Compound & System & Theory & Remark & Result \\
\hline
H-covered Ge(001)-2×1 & reaction GaCH3(g) + H* → GaH(CH3)* (insertion in a surface bond) at a surface Sn atom next to Ge, 2.56 nm² cell & r²SCAN+rVV10 & - & zero-point energy correction to the activation energy from the adsorbed state -0.01 eV; zero-point energy correction to the transition-state energy relative to the separated reactants 0.04 eV; ZPE(adsorbed state before reaction) − ZPE(separated reactants) 0.05 eV; zero-point correction to ΔE$_{rxn}$, from the separated reactants to the product 0.09 eV \\
fluorinated monoclinic HfO2(-111), with 18.3 F per nm² & ligand transfer F* + SiCl(CH3)3 → Cl* + SiF(CH3)3, which hands Cl to a top Hf atom (originally bonded to 5 F and 3 O), 1.31 nm² cell & r²SCAN+rVV10 & the starting site has a lower form; the surface is metastable, as it has a lower form & zero-point correction to the activation barrier from the adsorbed state 0.01 eV; zero-point energy correction to the transition-state energy, relative to the separated reactants 0.05 eV; ZPE correction to E$_{ads}$ before reaction 0.04 eV \\
hydrogen-terminated germanium (111) with one Ge-H bond per top-layer atom & etch step (*Ge)2Ge(OH)2 + H2O(g) + H2O(g) → (*Ge)Ge(OH)3 + *GeH + H2O(g) (H2O breaking the Ge-Ge back bond, with a second H2O as the proton's relay; once the site has reacted with 1 H2O), 1.25 nm² supercell & r²SCAN+rVV10 & - & ZPE correction to the activation energy from the adsorbed state -0.16 eV; ZPE correction to the transition-state energy relative to the separated reactants 0.05 eV; ΔE$_{ZPE}$ (coadsorption of both molecules, before reaction) 0.20 eV; vibrational zero-point energy of the separated products relative to that of the separated reactants -0.02 eV \\
α-cristobalite SiO$_{2}$(101) terminated by 4.9 non-geminal single silanol groups per nm² & reaction O-H* + VCp2 → O-V(C5H5)* + CpH (first ligand exchange), surface cell area 1.63 nm² & r²SCAN+rVV10 & - & zero-point energy correction to the activation energy from the adsorbed state -0.15 eV; zero-point energy correction to the transition-state energy relative to the separated reactants -0.14 eV; ZPE(adsorbed state before reaction) − ZPE(separated reactants) 0.01 eV \\
OH/H-terminated Si(100)-(2×1) (one of each per dimer, all OH on the same side of the dimer row) & reaction O-H* + Ti(NMe2)4 → O-Ti(NMe2)3* + HNMe2 (first ligand exchange), 1.18 nm² surface cell & r²SCAN+rVV10 & - & zero-point energy correction to the activation barrier from the adsorbed state -0.03 eV; zero-point energy correction to the transition-state energy relative to the separated reactants -0.01 eV; change in zero-point energy upon adsorption, before any reaction 0.02 eV; vibrational zero-point energy of the separated products relative to the separated reactants 0.04 eV \\
Co(0001) clean surface & reaction CoCp2 → Co(C5H5)* + C5H5* (dissociative adsorption), surface cell area 0.84 nm² & r²SCAN+rVV10 & the saddle covers only part of the step & zero-point energy correction to the activation energy from the adsorbed state -0.04 eV; zero-point energy correction to the transition-state energy relative to the separated reactants -0.04 eV \\
clean InP(110) surface & reaction SiH4(g) → SiH3* + H* (dissociative adsorption; SiH3 goes to the P atom and H to the In atom) at two top atoms that face each other across a trough (bare In and bare P), 1.47 nm² surface cell & r²SCAN+rVV10 & - & zero-point energy correction to the activation barrier from the adsorbed state -0.02 eV; zero-point energy correction to the transition-state energy relative to the separated reactants 0.01 eV; change in zero-point energy upon adsorption, before any reaction 0.03 eV; zero-point-energy change from the separated reactants to the product 0.01 eV \\
clean InSb(110) & reaction Al(CH3)3(g) → Al(CH3)2* + CH3* (dissociative adsorption; Al(CH3)2 goes to the Sb atom and CH3 to the In atom) at two bonded surface atoms (bare In and bare Sb), 1.80 nm² cell & r²SCAN+rVV10 & - & zero-point energy correction to the activation energy from the adsorbed state 0.00 eV; zero-point energy correction to the transition-state energy relative to the separated reactants 0.04 eV; ZPE(adsorbed state before reaction) − ZPE(separated reactants) 0.05 eV; zero-point correction to ΔE$_{rxn}$, from the separated reactants to the product 0.05 eV \\
NH$_{2}$/NH-terminated β-Si$_{3}$N$_{4}$(0001) (6.0 and 6.0 nm⁻², respectively) & etch step (*N)HfF3 + HCl(g) → *NH + HfClF3(g) (HCl breaking the last Hf-N back bond; once the site has reacted with 2 HF; Hf in place of the reacting Si atom; the site also has a dative bond to *NH2), surface unit cell of 1.50 nm² & r²SCAN+rVV10 & - & zero-point correction to the activation barrier from the adsorbed state -0.16 eV; zero-point energy correction to the transition-state energy, relative to the separated reactants 0.03 eV; difference in zero-point vibrational energy between the separated products and the separated reactants 0.10 eV \\
uncovered rutile TiO$_{2}$(110) & reaction N2H4 → NHNH2* + H* (dissociative adsorption), surface cell area 1.15 nm² & r²SCAN+rVV10 & sensitive to the slab's thickness & zero-point energy correction to the activation energy from the adsorbed state -0.16 eV; zero-point energy correction to the transition-state energy relative to the separated reactants -0.04 eV; ZPE(adsorbed state before reaction) − ZPE(separated reactants) 0.12 eV; zero-point correction to ΔE$_{rxn}$, from the separated reactants to the product 0.04 eV \\
bare α-Al2O3(0001) & reaction SiH2(NEt2)2 → SiH2(NEt2)* + NEt2* (dissociative adsorption), 1.37 nm² surface cell & r²SCAN+rVV10 & the saddle may be that of another motion & zero-point energy correction to the activation barrier from the adsorbed state -0.04 eV; zero-point energy correction to the transition-state energy relative to the separated reactants -0.01 eV \\
H-covered AlN(000-1) & reaction GaCl(g) + H* → GaHCl* (insertion in a surface bond) at a surface N atom, H on three top atoms in four, 1.00 nm² cell & r²SCAN+rVV10 & - & zero-point energy correction to the activation barrier from the adsorbed state -0.16 eV; zero-point energy correction to the transition-state energy relative to the separated reactants -0.14 eV; change in zero-point energy upon adsorption, before any reaction 0.02 eV; zero-point-energy change from the separated reactants to the product -0.07 eV \\
a-InGaZnO$_{4}$ surface, OH coverage 6.9 nm⁻² & reaction O-HfCl3* + H2O → O-HfCl2(OH)* + HCl (co-reactant's ligand exchange; following O-H* + HfCl4 → O-HfCl3* + HCl; the grafted Hf is bonded to one O and one OH of the surface), surface cell area 1.16 nm² & r²SCAN+rVV10 & one patch of a glass that a learned potential made; other bonds change too; the reference surface relaxed to a lower form; the saddle may be that of another motion & zero-point energy correction to the activation energy from the adsorbed state -0.12 eV; zero-point energy correction to the transition-state energy relative to the separated reactants 0.00 eV \\
bare (110) facet of InAs & etch step *InBr + Br2(g) → *InBr-Br + Br (on 1 As), where Br is shared with In (Br2 splitting its Br-Br bond; once the site has reacted with 1 Br2), surface unit cell of 1.57 nm² & r²SCAN+rVV10 & the saddle covers only a later part of the step & ZPE correction to E$_{a}$, referenced to the start of the path 0.00 eV; zero-point energy correction to the transition-state energy, relative to the separated reactants 0.01 eV \\
bare GaP(110) & etch step *PH + HF(g) → F (on 1 Ga) + *PH-H (HF splitting its H-F bond; once the site has reacted with 1 HF), 1.25 nm² cell & r²SCAN+rVV10 & - & zero-point correction to the activation barrier from the adsorbed state -0.08 eV; zero-point energy correction to the transition-state energy, relative to the separated reactants -0.06 eV; ZPE correction to E$_{ads}$ before reaction 0.02 eV; change in zero-point energy from the separated reactants to the product 0.02 eV \\
Ru(0001), with a quarter layer of O in hcp hollows (2×2) & reaction InMe3 → InMe2* + Me* (dissociative adsorption), 1.01 nm² cell & r²SCAN+rVV10 & the saddle covers only a later part of the step; the saddle may be that of another motion & ZPE(TS) − ZPE(initial state of the path) 0.01 eV; zero-point energy correction to the transition-state energy relative to the separated reactants 0.03 eV \\
hydroxylated hexagonal La$_{2}$O$_{3}$(0001) at a coverage of 10.0 OH per nm² & reaction O-H* + La(iPrCp)3 → O-La(iPrCp)2* + iPrCpH (first ligand exchange), surface cell area 1.20 nm² & r²SCAN+rVV10 & crowded by its periodic images & zero-point energy correction to the activation energy from the adsorbed state -0.09 eV; zero-point energy correction to the transition-state energy relative to the separated reactants -0.12 eV \\
amorphous GaF$_{3}$ model & ligand transfer F* + TiCl4 → Cl* + TiFCl3, which hands Cl to a top Ga atom (originally bonded to 5 F), surface unit cell of 1.39 nm² & r²SCAN+rVV10 & a ligand has nearly transferred in the adsorbed state; one site of one small amorphous model; the saddle may be that of another motion & zero-point correction to the activation barrier from the adsorbed state -0.02 eV \\
InN(000$\bar{1}$) surface with hydrogen adatoms & reaction H(g) + H* → H2(g) (abstraction by a radical) at a surface N atom, three-quarters of the surface atoms H-terminated, A = 1.30 nm² per cell & r²SCAN+rVV10 & - & zero-point energy correction to the activation energy from the adsorbed state -0.11 eV; zero-point energy correction to the transition-state energy relative to the separated reactants -0.04 eV; ZPE(adsorbed state before reaction) − ZPE(separated reactants) 0.06 eV; zero-point vibrational contribution to the energy of reaction, from isolated reactants to isolated products -0.04 eV \\
Si$_{0.5}$Ge$_{0.5}$(100)-2×1 with one H saturating the dangling bond of each dimer atom & etch step H2O2(g) → H2O (near the surface, with no covalent bond to it) + O (on a further Si and a further Si), with the surface's Si-Si parted (the first reaction of H2O2 near the Si-Ge back bond of (*Ge)2(*GeH)SiH), near the site: one Ge that starts bonded to Si at 2.39, Si at 2.40, Si at 2.44 and Ge at 2.45 Å, 1.22 nm² cell & r²SCAN+rVV10 & one random arrangement of the alloy & ZPE correction to the activation energy from the adsorbed state -0.05 eV; ZPE correction to the transition-state energy relative to the separated reactants -0.02 eV; ΔE$_{ZPE}$ of adsorption into the pre-reaction state 0.03 eV; zero-point vibrational energy (ZPVE) contribution to the reaction energy from isolated reactants to product 0.03 eV \\
GaN(0001) surface with hydrogen adatoms & reaction SiH2Cl2(g) + H* → SiH2Cl* + HCl(g) (exchange with a surface group; the molecule's Cl atom bonds to the surface group's H atom, and the rest of the molecule stays on the surface) at a surface Ga atom, three-quarters of the surface atoms H-terminated, A = 1.05 nm² per cell & r²SCAN+rVV10 & - & ZPE correction to the activation barrier, measured from an intermediate -0.09 eV; zero-point energy correction to the transition-state energy relative to the separated reactants -0.07 eV; ZPE(adsorbed state before reaction) − ZPE(separated reactants) 0.02 eV; zero-point vibrational contribution to the energy of reaction, from isolated reactants to isolated products -0.06 eV \\
LiF(100) & ligand transfer F* + CH3COCl → Cl* + CH3COF, which hands Cl to a top Li atom (originally bonded to 5 F), 1.18 nm² cell & r²SCAN+rVV10 & the saddle may be that of another motion & zero-point correction to the activation barrier from the adsorbed state 0.03 eV; zero-point energy correction to the transition-state energy, relative to the separated reactants 0.05 eV \\
LaF3(0001) & ligand transfer F* + AlCl3 → Cl* + AlFCl2, which hands Cl to a top La atom (originally bonded to 9 F), 1.33 nm² cell & r²SCAN+rVV10 & - & zero-point correction to the activation barrier from the adsorbed state 0.00 eV; zero-point energy correction to the transition-state energy, relative to the separated reactants 0.04 eV; ZPE correction to E$_{ads}$ before reaction 0.04 eV; difference in zero-point vibrational energy between the separated products and the separated reactants 0.01 eV \\
unpassivated GaSb(110) surface & etch step CH3F(g) → CH3 (on 1 Sb) + F (on 1 Ga) (CH3F breaking its C-F bond), 1.58 nm² supercell & r²SCAN+rVV10 & - & ZPE correction to the activation energy from the adsorbed state -0.05 eV; ZPE correction to the transition-state energy relative to the separated reactants -0.02 eV; ΔE$_{ZPE}$ of adsorption into the pre-reaction state 0.03 eV; zero-point vibrational energy (ZPVE) contribution to the reaction energy from isolated reactants to product -0.03 eV \\